With r2SCAN meta-GGA, we obtain for an O vacancy near the interface of amorphous Al2O3 on ZnO(11-20) (5.6 Å into the ZnO from interface 2, at a site bonded to 4 Zn) (remark: one site in one model; a metastable level in HSE06; the same calculation in HSE06 missed its lab check) an ε(+2/+1) − E_VBM, ZnO of 0.97 eV and an ε(+1/0) − E_VBM, ZnO of 0.38 eV.